[DFT-r2SCAN] K₄RaU₃O₁₂ in R3̄m: atomic volume = 17.1 Å^3/atom